Simulation summary

[DFT-r2SCAN] orthorhombic ruthenium monosilicide [Pnma]: plasma frequency ωp = 3.45 eV, Fermi-surface rms average of vF = 3.11 ×10⁵ m/s, resistivity–mean free path product (ρλ) = 13.9 ×10⁻¹⁶ Ω m², lowest plasma frequency ωp = 3.32 eV, largest principal plasma frequency = 3.60 eV, ρλ product along the best axis = 13.0 ×10⁻¹⁶ Ω m²
[DFT-r2SCAN] MoCo10B3 [Fm-3m]: plasma frequency ωp = 2.10 eV, Fermi-surface rms average of vF = 1.77 ×10⁵ m/s, resistivity–mean free path product (ρλ) = 26.7 ×10⁻¹⁶ Ω m², transport spin polarisation = 27 %
[DFT-r2SCAN] orthorhombic intermetallic Pt3In2Bi [Cmcm]: plasma frequency ωp = 4.99 eV, Fermi-surface rms average of vF = 7.48 ×10⁵ m/s, resistivity–mean free path product (ρλ) = 15.9 ×10⁻¹⁶ Ω m², lowest plasma frequency ωp = 4.57 eV, largest principal plasma frequency = 5.29 eV, ρλ product along the best axis = 14.4 ×10⁻¹⁶ Ω m²
[DFT-r2SCAN] La6Mg23Bi [Fm-3m]: plasma frequency ωp = 1.91 eV, Fermi-surface rms average of vF = 2.36 ×10⁵ m/s, resistivity–mean free path product (ρλ) = 36.5 ×10⁻¹⁶ Ω m²
[r2SCAN+rVV10] monoclinic barium lanthanum antimonide (BaLa5Sb6) [C2/m]: plasma frequency ωp = 2.38 eV, Fermi-surface rms average of vF = 3.94 ×10⁵ m/s, resistivity–mean free path product (ρλ) = 38.3 ×10⁻¹⁶ Ω m², lowest plasma frequency ωp = 2.36 eV, largest principal plasma frequency = 2.41 eV, ρλ product along the best axis = 37.0 ×10⁻¹⁶ Ω m²
[DFT-r2SCAN] monoclinic potassium rhodium hafnium sulfide (KRhHfS3) [P21/m]: plasma frequency ωp = 1.92 eV, Fermi-surface rms average of vF = 3.36 ×10⁵ m/s, resistivity–mean free path product (ρλ) = 46.1 ×10⁻¹⁶ Ω m², lowest plasma frequency ωp = 0.24 eV, largest principal plasma frequency = 3.27 eV, ρλ product along the best axis = 16.2 ×10⁻¹⁶ Ω m²
[DFT-r2SCAN] hexagonal intermetallic TiBi [P63/mmc]: plasma frequency ωp = 1.50 eV, Fermi-surface rms average of vF = 1.72 ×10⁵ m/s, resistivity–mean free path product (ρλ) = 41.5 ×10⁻¹⁶ Ω m², lowest plasma frequency ωp = 1.29 eV, largest principal plasma frequency = 1.85 eV, ρλ product along the best axis = 28.2 ×10⁻¹⁶ Ω m²
[DFT-r2SCAN] rhombohedral magnesium palladium silicide (Mg2PdSi) [R3m]: plasma frequency ωp = 6.08 eV, Fermi-surface rms average of vF = 9.80 ×10⁵ m/s, resistivity–mean free path product (ρλ) = 13.2 ×10⁻¹⁶ Ω m², lowest plasma frequency ωp = 4.31 eV, largest principal plasma frequency = 6.80 eV, ρλ product along the best axis = 10.8 ×10⁻¹⁶ Ω m²